{"formula": "Ru(10-10) with 1.1 F per nm² on its terrace", "case": "etch step *RuO2F + *F → RuO2F2(g) (the Ru is an adatom, and takes F from the terrace), 0.92 nm² cell", "xc": "transition-state theory on rev-vdW-DF2//r2SCAN+rVV10", "remark": "not checked against measurements; a higher saddle may lie on the way; its electronic state is in doubt; r2SCAN+rVV10's magnetism here may be an artefact; the initial surface has a lower form; the products lie above the transition state", "log10(k/s⁻¹) for barrier crossing at 25 °C": -9.6, "log10(k/s⁻¹) for barrier crossing at 250 °C": -0.1, "log10(k/s⁻¹) for barrier crossing at 600 °C": 4.9}
{"formula": "gas-phase dissociative electron attachment e⁻ + Mo(NCMe)2 → Mo(NCMe)⁻ + MeCN", "case": "NCMe: acetonitrile", "xc": "CCSD(T)//ωB97X-D3(BJ)", "remark": "not checked against measurements; a ground state's spin is unsure", "thermochemical threshold E_th(0 K) [eV]": 1.12}
{"formula": "β-Si3N4(0001) with 6.0 NH2 and 6.0 NH per nm²", "case": "reaction N-H* + Al2Me6 → N-Al2Me5* + CH4 (first ligand exchange), 1.50 nm² cell", "xc": "r2SCAN+rVV10", "remark": "not checked against measurements", "E_rxn (non-interacting reactants to non-interacting products) [eV]": -0.67, "reaction energy from separated reactants to separated products at the most favorable site found [eV]": -2.06, "reaction energy ΔE from non-interacting reactants to adsorbed products, desorption not included [eV]": -0.87, "energy required to desorb the gaseous product [eV]": 0.20}
{"formula": "bare a-Al₂O₃", "case": "C atom (bonded to H and 2 C; C-C 1.38 to 1.39 Å; one of 2 alike) of intact adsorbed pyridine, at a coverage of 0.90/nm²", "xc": "r2SCAN+rVV10", "remark": "one small patch, and a learned potential made the glass; a bond of the surface opens", "C–H bond length [Å]": 1.08, "vertical distance above the highest heavy atom of the adsorbate-free surface [Å]": 2.1}
{"formula": "Pd substituted for one Ta atom 0.6 Å beneath the N-terminated (101̄1) surface of ε-TaN", "xc": "rev-vdW-DF2", "h_Pd above the clean-surface top atomic plane [Å]": -0.54, "Pd off-centering distance [Å]": 0.57, "minimum Pd–N interatomic distance [Å]": 2.08, "minimum Pd–Ta interatomic distance [Å]": 2.59, "Pd Bader charge [e]": -0.01, "maximum atomic displacement d_max in the host [Å]": 0.19}
{"formula": "NiAl (nickel monoaluminide)", "sg": "Pm3̄m", "case": "randomly distributed substitutional P on Al sites, concentration 24% on the aluminum sublattice, 11.8 per 100 sites overall", "xc": "r2SCAN on PBEsol geometries", "remark": "many defects may have changed form on relaxing; not fully relaxed", "Fermi-level DOS per atom [states/(eV atom)]": 0.31}
{"formula": "a bilayer of ZrSSe (Se-Zr-S from the bottom) on PtSe2 in AbC CaB stacking", "case": "sites lettered from the bottom, anions in capitals, strained to a common lattice", "xc": "r2SCAN+rVV10", "remark": "not checked against measurements", "relative energy with respect to AbC AbC stacking [meV per unit cell]": 92.99, "interlayer separation measured between the facing planes of atoms [Å]": 3.741, "ΔV (top vacuum − bottom vacuum) [mV]": -53.2}
{"formula": "Si₂₈B₆P₄O₇₅ model of BPSG with three B and two P for every 14 Si", "case": "reaction P-O + H2S → P-SH + H-O of one molecule with one P-O bond, attack on P with 4 O ligands, at one bond of length 1.58 Å selected for a low TS, leaving O attached to 1 P and 1 Si at 131° relative to the bond", "xc": "r2SCAN+rVV10", "remark": "not checked against measurements; the glass is a bond-switching model", "energy of the pre-reaction complex relative to the gas-phase molecule and the bare glass [eV]": -0.50}
{"formula": "calcium and zirconium co-doped GaN, hexagonal BN-like polymorph with planarity enforced, 8.33% and 8.33% of cation sites respectively", "case": "-2% biaxial strain relative to the wurtzite phase's (0001) plane, one Ga₄₀Ca₄Zr₄N₄₈ SQS cell", "xc": "r²SCAN", "remark": "not checked against measurements", "a-axis length [Å]": 3.208, "c-axis lattice parameter [Å]": 5.576}
{"formula": "Ga-Zn-O in the amorphous phase (Ga:Zn at. ratio 5:1)", "case": "Ga atom (bonded to 4 O at 1.85 to 1.92 Å), quenched structure 8, no defects", "xc": "r²SCAN", "remark": "such values missed their lab check; a learned potential made the glass", "⁷¹Ga quadrupolar coupling constant C_Q [MHz]": 9.8, "asymmetry parameter of the nuclear quadrupole interaction": 0.61}
{"formula": "BaTiO₃ in the perovskite structure with 4 Nd and 4 Al substituting for Ba and Ti, respectively, per 8 f.u.", "case": "one SQS supercell, zero stress, Cc symmetry, a_pc ≤ b_pc ≤ c_pc", "xc": "PBEsol on r2SCAN+rVV10 geometries", "remark": "not checked against measurements", "a-axis Born effective charge averaged over the Ti atoms [e]": 6.25, "average Born dynamical charge of Ti along b [e]": 6.25, "average dynamical effective charge of titanium in the c direction [e]": 6.07, "a-axis Born effective charge averaged over the Al atoms [e]": 3.45, "average Born dynamical charge of Al along b [e]": 3.45, "average dynamical effective charge of aluminum in the c direction [e]": 3.43}
{"formula": "CuAl₂ (copper dialuminide)", "sg": "I4/mcm", "case": "randomly distributed substitutional In on Al sites, concentration 37% on the aluminum sublattice, 24.8 per 100 sites overall", "xc": "GGA-PBEsol", "typical In–In nearest-neighbor distance [Å]": 3.05, "typical nearest-neighbor distance from In to Cu [Å]": 2.67, "typical nearest-neighbor distance from In to Al [Å]": 2.93, "typical Cu–Cu nearest-neighbor distance [Å]": 2.48, "typical nearest-neighbor distance from Cu to Al [Å]": 2.55, "typical Al–Al nearest-neighbor distance [Å]": 2.79}